First-principles data

harmonic transition-state theory on rev-vdW-DF2 predicts that the loss of one H atom from adsorbed CH2CC to the Ru(0001) surface, leaving CHCC* and H* (remark: this method missed its lab check on barriers) has a log10 of the forward rate constant in s⁻¹ (200 °C) of 6.7, a log10 of the forward rate constant in s⁻¹ (300 °C) of 7.8, a log10 of the forward rate constant in s⁻¹ (400 °C) of 8.6 and a log10 of the backward rate constant in s⁻¹ (300 °C, per site at unit coverages) of 6.8. harmonic transition-state theory on rev-vdW-DF2 predicts that the loss of one H atom from adsorbed CH2CHCCH2 to the Mo(110) surface, leaving CH2CHCCH* and H* (remark: this method missed its lab check on barriers) has a log10 of the forward rate constant in s⁻¹ (200 °C) of 11.3, a log10 of the forward rate constant in s⁻¹ (300 °C) of 11.6, a log10 of the forward rate constant in s⁻¹ (400 °C) of 11.9 and a log10 of the backward rate constant in s⁻¹ (300 °C, per site at unit coverages) of 4.4.